Formula & Symmetry & System & Method & Result \\
\hline
CdI2-type MgCl₂ & - & neutral Cl vacancy, biaxial ε∥ = +1% on (0001), 72 atoms/cell & rVV10 & net magnetic moment of the simulation cell (spin only) 1 μB; largest local magnetic moment (spin contribution) 0.042 μB \\
Al1 Ga2 Li3 O5 S1 & P1 & - & DFT-PBEsol & volume per atom 9.8 Å³/atom \\